Computed values

ordered Sc0.125Al0.875N in Cm, B atom occupying a Sc lattice site, ordered alloy by HSE06 => minimum B–N interatomic distance in charge state +1 1.53 angstrom, Δr(B) from the lattice site, q = +1 0.43 angstrom